amorphous SiO2 with 4.1 OH/nm², band of the wag of CH2 bonded to C and Si (one mode per cell) at the reacting site after the step O-H* + O-Si(nPr)Cl2* → (O)2Si(nPr)Cl* + HCl (earlier: Si(nPr)Cl3 binds at O-H and loses Cl as HCl), 1.5 nm² per periodic cell; GGA-PBEsol (remark: such values missed their lab check in r2SCAN+rVV10; one small patch, and a learned potential made the glass; the product may have lower forms); harmonic wavenumber 1178 cm-1